Simulation summary

With PBEsol, we obtain for intermetallic Ta2WOs (Fm-3m) a resistivity at 300 K of a square wire 8 nm wide, with spin-orbit coupling of 39.1 μΩ cm.